DFT results

Calculations on K$_{4}$OsO$_{6}$ in No. 167 with DFT (r2SCAN) yield a r2SCAN-BTE phonon thermal conductivity at 300 K, maximised over all directions of 1.44 W/(m K).
Calculations on Al$_{8}$SbAs$_{7}$ in No. 216 with DFT (r2SCAN) yield a r2SCAN-BTE phonon thermal conductivity at 300 K, maximised over all directions of 57.19 W/(m K).
Calculations on barium yttrium oxide in No. 62 with DFT (r2SCAN) yield a r2SCAN-BTE phonon thermal conductivity at 300 K, maximised over all directions of 8.62 W/(m K).
With DFT (r2SCAN), we obtain for MgHgTe2 in I-42d (temperature: 300) a r2SCAN-BTE phonon thermal conductivity at 300 K, maximised over all directions of 0.80 W/(m K), an average lattice thermal conductivity κ$_{L}$ at 300 K without isotope scattering (Boltzmann transport equation, r2SCAN) of 0.80 W/(m K), a 4ph scattering rate Γ$_{4ph}$ normalised by the total rate for heat-carrying modes at 300 K (BTE with r2SCAN force constants) of 31.4 %, a phonon MFP at 50% of cumulative κ$_{L}$ at 300 K from the Boltzmann transport equation with r2SCAN of 48.3 nm, a lattice thermal conductivity along the a axis at 300 K from the Boltzmann transport equation with r2SCAN of 0.79 W/(m K) and a b-axis lattice thermal conductivity at 300 K from the Boltzmann transport equation with r2SCAN of 0.79 W/(m K).
With DFT (r2SCAN), we obtain for RaMg$_{2}$Sb$_{2}$O$_{8}$ in No. 148 a r2SCAN-BTE phonon thermal conductivity at 300 K, maximised over all directions of 1.91 W/(m K).
With DFT (r2SCAN), we obtain for chalcopyrite copper aluminum diselenide a r2SCAN-BTE phonon thermal conductivity at 300 K, maximised over all directions of 6.00 W/(m K).
Calculations on KIrSe$_{2}$ in No. 166 (temperature: 300) with DFT (r2SCAN) yield a r2SCAN-BTE phonon thermal conductivity at 300 K, maximised over all directions of 8.49 W/(m K), an average lattice thermal conductivity κ$_{L}$ at 300 K without isotope scattering (Boltzmann transport equation, r2SCAN) of 6.48 W/(m K), a 4ph scattering rate Γ$_{4ph}$ normalised by the total rate for heat-carrying modes at 300 K (BTE with r2SCAN force constants) of 10.2 %, a phonon MFP at 50% of cumulative κ$_{L}$ at 300 K from the Boltzmann transport equation with r2SCAN of 27.4 nm, a lattice thermal conductivity along the a axis at 300 K from the Boltzmann transport equation with r2SCAN of 8.49 W/(m K) and a b-axis lattice thermal conductivity at 300 K from the Boltzmann transport equation with r2SCAN of 8.49 W/(m K).
Calculations on thortveitite-type indium disilicate with DFT (r2SCAN) yield a r2SCAN-BTE phonon thermal conductivity at 300 K, maximised over all directions of 10.90 W/(m K).
With DFT (r2SCAN), we obtain for BaSiTeO$_{6}$ in No. 149 a r2SCAN-BTE phonon thermal conductivity at 300 K, maximised over all directions of 10.58 W/(m K).
With DFT (r2SCAN), we obtain for orthorhombic calcium fluoride a r2SCAN-BTE phonon thermal conductivity at 300 K, maximised over all directions of 2.92 W/(m K).
With DFT (r2SCAN), we obtain for La3BiS6 in P21/m (temperature: 300) a r2SCAN-BTE phonon thermal conductivity at 300 K, maximised over all directions of 1.55 W/(m K), an average lattice thermal conductivity κ$_{L}$ at 300 K without isotope scattering (Boltzmann transport equation, r2SCAN) of 1.08 W/(m K), a 4ph scattering rate Γ$_{4ph}$ normalised by the total rate for heat-carrying modes at 300 K (BTE with r2SCAN force constants) of 15.4 %, a phonon MFP at 50% of cumulative κ$_{L}$ at 300 K from the Boltzmann transport equation with r2SCAN of 5.4 nm, a lattice thermal conductivity along the a axis at 300 K from the Boltzmann transport equation with r2SCAN of 0.89 W/(m K) and a b-axis lattice thermal conductivity at 300 K from the Boltzmann transport equation with r2SCAN of 1.55 W/(m K).
With DFT (r2SCAN), we obtain for cesium tetraperoxotantalate in No. 121 a r2SCAN-BTE phonon thermal conductivity at 300 K, maximised over all directions of 0.74 W/(m K).